crystal & symmetry & case & theory & remark & result \\
\hline
CdHgO2 & P4/mmm & - & optB88-vdW & - & density of states N(E) averaged over approximately E$_F$ ± 0.4 eV 0.205 states/eV per atom; frequency of the highest optical mode at Γ in the computed cell 348.5 1/cm \\
Ru5Ge & P2/m & +2% uniaxial strain along [010] & DFT (PBEsol) & doubtful: it relaxed to a cell whose proportions differ from the given one's by over 8% & lowest Γ-point phonon frequency excluding acoustic modes (imaginary reported as negative) 59.50 1/cm \\
Ta-Ir-Pt-Zn compound TaIrPtZn & I$\bar{4}$m2 & - & HSE06 hybrid DFT & without LO-TO splitting & highest-frequency Γ mode without LO–TO splitting 206 1/cm \\
Ga4NAs2Sb & I-42m & at 1.5 GPa & DFT (PBEsol) & - & lowest Γ-point phonon frequency excluding acoustic modes (imaginary reported as negative) 73.24 1/cm \\
barium strontium gold arsenide (BaSrAuAs) & F$\bar{4}$3m & same cell size and shape as BaSrAuSb & TM & - & calculated smallest valence-to-conduction band gap at the same k-point 0.929 eV \\
zinc gallium tin nitride (ZnGa$_2$SnN$_4$) & I$\bar{4}$ & - & DFT (PBEsol) & - & V/N 12.3 Å³ per atom \\
ordered Ge$_{0.125}$Si$_{0.875}$ & Cm & -0.8% (001) biaxial strain & DFT (PBEsol) & - & lowest Γ-point phonon frequency excluding acoustic modes (imaginary reported as negative) 86.31 1/cm \\
La-Ag-In compound LaAgIn$_2$ & R3m & same cell size and shape as SrAgIn$_2$ & r2SCAN meta-GGA & - & bulk resistivity × MFP, basal plane 16.44 10⁻¹⁶ Ω m²; ρλ along the c-axis 28.37 10⁻¹⁶ Ω m² \\